Calculated properties

With HSEsol, we obtain for the CuPdV3(110) surface (I4mm) (8.5 Å thick layer) an E_vac − EF of 4.68 eV.

Calculations on a two-dimensional crystal of GaGeSe (R-3m) (layer number N = 1) with r2SCAN+D3(BJ) yield an E_form of -0.41 eV per atom.

With GGA-PBEsol, we obtain for the RhIr2Fe(110) surface (Pmm2) (6.5 Å thick layer) (remark: not the ground state) an E_vac − EF of 5.33 eV.

With BLYP, we obtain for the Sn2Nb2ZrHf(100) surface (I4mm) (6.0 Å thick layer) (remark: doubtful: it includes the strain energy of another functional's geometry) a γ_surf of 1.43 J/m2.